First-principles data

compound & space group & system & functional & remark & result \\
\hline
hexagonal SnTaS$_2$ & P6$_3$/mmc & - & Meep, on r2SCAN & - & wire-grid extinction ratio at 248 nm 51.6 dB; wire-grid transmittance at 248 nm 42 % \\
monoclinic ZrSn$_2$O$_6$ & C2/m & - & DD-r2SCANH with spin-orbit coupling & - & calculated band gap 5.12 eV \\
spinel MnIn$_2$O$_4$ & - & - & r²SCAN & - & volume 13.2 Å³ per atom \\
trigonal PbAs$_2$O$_6$ & P$\bar{3}$1m & (0001) surface plane & r²SCAN & - & ionization potential 5.63 eV \\
cubic PdPtBe$_4$ & F$\bar{4}$3m & - & r²SCAN & - & density 9.28 g/cm³; energy above competing phases 115 meV/atom; cohesive energy 4.61 eV/atom; states at Fermi level 0.45 per eV per atom \\
Cs2NiO4 & Pnma & (101) surface, no spin & r2SCAN+U & - & surface energy 0.28 J/m² \\
monoclinic MnPtO$_4$ & P2/c & gap: own, wavelength: 589, thickness: 500 & r2SCAN+U with independent particles and r2SCAN+U's gap, where absorption reaches 1 per μm & 0.42 eV above the gap & photon energy at which absorption reaches 1 per μm 1.00 eV \\
tetragonal Zr$_4$RhN$_2$ & I4/mmm & spin-orbit: if heavy & isotropic Eliashberg theory in r2SCAN & - & superconducting temperature by isotropic Eliashberg theory in r2SCAN, with any correction for spin-orbit coupling 8.7 K \\
hexagonal YCu$_3$Ga$_2$ & P6/mmm & - & r2SCAN, for the best-conducting or the mean polarisation & above a zero of ε1 at 2.68 eV that is too damped to count & energy of the lowest plasmon for the best-conducting or the mean polarisation 14.19 eV \\
tetragonal Li$_2$YAlS$_4$ & I$\bar{4}$2m & - & r²SCAN & - & shear modulus 22.5 GPa; Young's modulus 59 GPa \\
V-phase Sc$_2$AlSi$_2$ & - & spin-orbit: if heavy & r²SCAN & - & resistivity at 300 K of a square wire 8 nm wide in r2SCAN, with any correction for spin-orbit coupling 45.3 μΩ cm \\
PbTe2 & Pa-3 & - & HSE & without spin-orbit coupling & calculated band gap 0.65 eV \\
trigonal CsHo$_2$Te$_3$ & P$\bar{3}$m1 & - & r²SCAN & - & volume 35.2 Å³ per atom \\
trigonal Ba$_9$Zr$_8$SnO$_{27}$ & P$\bar{3}$1m & - & r²SCAN & - & static permittivity 44.4 \\
Er2Hg3Ga & P3m1 & (10-12) surface & r²SCAN & - & surface energy 0.96 J/m² \\
hexagonal Zr$_2$BAs & P6$_3$/mmc & - & r²SCAN & - & bulk modulus 143 GPa \\
cubic Cu$_4$InSn & F$\bar{4}$3m & - & r²SCAN & - & volume 15.0 Å³ per atom \\
orthorhombic BaThTe$_3$ & Pnma & temperature: 300 & r²SCAN & - & lattice thermal conductivity in its best direction at 300 K by the Boltzmann equation in r2SCAN 1.37 W/(m K); mean lattice thermal conductivity with one isotope of each element at 300 K by the Boltzmann equation in r2SCAN 0.78 W/(m K); share of the heat-carrying phonons' scattering that is by four-phonon collisions at 300 K by the Boltzmann equation in r2SCAN 9.0 %; free path beyond which half of the heat is carried at 300 K by the Boltzmann equation in r2SCAN 8.9 nm; lattice thermal conductivity along a at 300 K by the Boltzmann equation in r2SCAN 0.50 W/(m K); lattice thermal conductivity along b at 300 K by the Boltzmann equation in r2SCAN 1.37 W/(m K) \\
Ta6Te5 & Cmcm & - & rev-vdW-DF2 & - & density 9.52 g/cm³; energy above competing phases 27 meV/atom; states at Fermi level 0.50 per eV per atom \\
monoclinic PaTa$_2$B$_3$O$_{12}$ & C2/c & (011) surface plane & r²SCAN & - & surface energy 0.32 J/m² \\
tetragonal Li$_4$AsSe$_4$I & I$\bar{4}$ & no spin & r²SCAN & - & density 3.58 g/cm³; cohesive energy 2.99 eV/atom \\
monoclinic LiVO$_3$ & C2/c & - & r²SCAN & - & energy of formation -2.53 eV per atom \\
rhombohedral TiMo$_2$N$_2$ & R$\bar{3}$m & - & vdW-DF-cx & - & energy of formation -0.96 eV per atom \\
Th3P4-type Th$_3$As$_4$ & - & (310) surface plane & r²SCAN & may be polar & surface energy 1.22 J/m² \\